Computed values

According to HSE06, the O_{i}-Zn_{Si} complex in diamond cubic Si (total magnetic moment 1 μB for q = -1 and 0 μB for q = -2) (remark: the pair isn't bound at some charges; such values missed their lab check) has a structural relaxation energy of the q = -1 state from the atomic positions of the q = -2 state of 0.34 eV and a structural relaxation energy of the q = -2 state from the atomic positions of the q = -1 state of 0.31 eV.
At the RPBE on rescaled r2SCAN geometries level, a free-standing 0.59 nm diameter [111] nanowire of Mo3Si in Pm-3n (16 atoms per repeat, as Mo12Si4) (remark: functionals differ widely on its moments) shows a largest local magnetic moment on any atom of 0.18 μB, a min. on-site moment μ_min (negative if antiparallel to μ_max) of -0.18 μB and a net magnetic moment per 16-atom cell (sum of atomic moments) of 0.06 μB.